Simulation summary

The etch step (*Si)SiI3 + I(g) → *Si• + SiI4(g) (I• breaking the last Si-Si back bond; once the site has reacted with 2 HI) on silicon (100)-(2×1) with a single hydrogen on each dimer atom (1.18 nm^2 surface supercell) was studied in HSE06-D3(BJ)//r²SCAN+rVV10 with a ωB97M-V cluster correction (remark: not checked against measurements; other bonds change too; without the halogen atom's spin-orbit coupling), where its reaction energy at infinite separation of both reactants and products equals -0.46 eV.
Within r²SCAN+rVV10, the reaction BuSH → SBu* + H* (by S-H scission; BuSH = butanethiol) on clean Mo(110) surface (simulation cell cross-section 1.12 nm²) (remark: not checked against measurements) is found to have an adsorbed-product state energy with respect to the isolated reactants of -3.78 eV.
the surface reaction CH3CH2CH2_ads → CH3CH2CH_ads + H_ads on single-crystal Ru(10-15) was studied in RPBE//rev-vdW-DF2 (remark: not checked against measurements), where its ΔE of reaction with adsorbates at infinite separation equals -0.18 eV.
The reaction [C5H7O2]* + Hf(NMe2)4 → NMe2* + [C5H7O2]Hf(NMe2)3* (Hf(NMe2)4 = tetrakis(dimethylamido)hafnium) at a full inhibitor layer of acetylacetone (enol) (bound by Hacac + OH* → C5H7O2* + H2O; 3.6 per nm²) on amorphous Al2O3 surface with an OH density of 7.2 nm⁻² (simulation cell cross-section 1.11 nm²) was studied in HSE06-D3(BJ)//r²SCAN+rVV10 (remark: not checked against measurements; one patch of a glass that a learned potential made; the slab has a lower form), where its adsorbed-product state energy with respect to the isolated reactants equals 0.19 eV.
Within rev-vdW-DF2//r²SCAN+rVV10, the reaction O-H* + MoOCl4 → O-MoOCl3* + HCl on amorphous SiO2 surface with an OH density of 4.1 nm⁻² (simulation cell cross-section 1.45 nm²) (remark: not checked against measurements; one patch of a glass that a learned potential made; the slab has a lower form) is found to have an adsorbed-product state energy with respect to the isolated reactants of -0.32 eV, a reaction energy including product desorption, relative to the separated reactants of 0.08 eV, an overall energy change from isolated reactants to isolated products (with annealing of the surface) of -0.35 eV and a desorption energy E_des of the gas-phase product of 0.40 eV.
Within r²SCAN+rVV10//rev-vdW-DF2, the reaction SiH2SiH2* → 2 SiH2* on Si-terminated C54-TiSi2(111) (remark: not checked against measurements) is found to have a ΔE of reaction with adsorbates at infinite separation of -0.17 eV.
Within r²SCAN+rVV10, the reaction MoCl5 → MoCl4* + Cl* at a full inhibitor layer of 1,3-dimethylimidazol-2-ylidene (bound by IMe → C5H7N2* + ½ H2; 3.4 per nm²), less one molecule per cell, on clean W(110) surface (simulation cell cross-section 1.48 nm²) (remark: not checked against measurements) is found to have an adsorbed-product state energy with respect to the isolated reactants of -5.53 eV.